We ran DFT-PBEsol on Ge substituting for Ga in Ga2AlAs3 (space group Imm2) (1 in 10) and found that its unit-cell parameter a is 4.038 Å, its unit-cell parameter b is 12.10 Å, its c-axis lattice parameter is 5.702 Å, its mean dopant–neighbour distance over the 4 closest atoms is 2.509 Å and its change in cell volume per atom is 0.936 %.
We ran DFT (r2SCAN) on Cl substituting for S (site 3 of 3) in KLaSiS4 (space group P21/m) (6.25% Cl) and found that its unit-cell parameter a is 6.676 Å, its unit-cell parameter b is 6.629 Å, its c-axis lattice parameter is 8.644 Å, its average distance from the impurity site to its closest neighbour is 2.262 Å and its change in cell volume per atom is 0.547 %.